## amorphous In-Ga-Zn oxide (In:Ga:Zn = 1:2:1), Ga atom (bonded to 4 O at 1.79 to 1.88 Å), defect-free, quenched sample 5
LAK on r2SCAN geometries results
remark: such values missed their lab check; a learned potential made the glass
⁷¹Ga quadrupolar coupling constant C_Q: -20.9 MHz